PBEsol on r2SCAN geometries run on ZrSi2 (Cmcm), vacancy-assisted vanadium migration, Zr-site substitution with a V_Zr partner, c < a < b setting, rich conditions bounded by elemental references or zero vacancy formation energy, other phases neglected (remark: the same calculation in r2SCAN missed its lab check; an upper bound; diffusion in real samples may be far faster) finished: Zr-rich activation energy for diffusion via equilibrium vacancies = 8.07 eV, Si-rich activation energy for diffusion via equilibrium vacancies = 5.79 eV
r2SCAN run on AlV2C (P6_3/mmc), vacancy-assisted Re migration, Al-site substitutional–vacancy pair, vacancy also on the Al site (remark: this method missed its lab check; diffusion in real samples may be far faster) finished: activation energy of diffusion with equilibrium vacancies, referenced to bulk Al = 4.50 eV
RPBE on r2SCAN geometries run on TaN (P-6m2), vacancy-assisted Os migration, substitutional on the N site, paired with a N vacancy, chemical potentials limited by the elemental phases or spontaneous vacancy formation, competing compounds neglected (remark: the same calculation in r2SCAN missed its lab check; may not be converged with the cell's size; diffusion in real samples may be far faster) finished: Ta-rich activation energy for diffusion via equilibrium vacancies = 3.59 eV, N-rich activation energy for diffusion via equilibrium vacancies = 5.48 eV
optB86b-vdW on r2SCAN geometries run on AlRu (Pm-3m), vacancy-assisted Pd migration, Pd on an Al site next to an Al vacancy, the lowest-energy complex having Pd shifted to Ru's site, μ limits set by elemental references or spontaneous vacancies, other phases excluded (remark: the same calculation in r2SCAN missed its lab check; a structure wasn't relaxed in its final electronic state; a lower, disordered structure isn't counted; an upper bound; the vacancy wasn't relaxed in its final electronic state; diffusion in real samples may be far faster) finished: Ru-rich activation energy for diffusion via equilibrium vacancies = 5.21 eV, Al-rich activation energy for diffusion via equilibrium vacancies = 6.47 eV
r2SCAN run on IrSi (Pnma), vacancy-assisted Ca migration, Si-substitutional, in a pair with V_Si, axes chosen so that c > a > b, rich limits at Δμi = 0 or zero vacancy formation energy, whichever is reached first, without other compounds (remark: this method missed its lab check; the whole cell distorts, so it may depend on the cell's size; may not be converged with the cell's size; an upper bound; diffusion in real samples may be far faster) finished: Ir-rich activation energy for diffusion via equilibrium vacancies = 2.44 eV, Si-rich activation energy for diffusion via equilibrium vacancies = 3.90 eV
PBEsol on r2SCAN geometries run on WC (P-6m2), vacancy-assisted In migration, substitutional on the W site, paired with a W vacancy, chemical potentials limited by the elemental phases or spontaneous vacancy formation, competing compounds neglected (remark: the same calculation in r2SCAN missed its lab check; diffusion in real samples may be far faster) finished: W-rich activation energy for diffusion via equilibrium vacancies = 10.12 eV, C-rich activation energy for diffusion via equilibrium vacancies = 9.63 eV
r2SCAN run on AlTi2N (P6_3/mmc), vacancy-assisted vanadium migration, Al-site substitutional–vacancy pair, vacancy also on the Al site (remark: this method missed its lab check; an upper bound; diffusion in real samples may be far faster) finished: activation energy of diffusion with equilibrium vacancies, referenced to bulk Al = 4.18 eV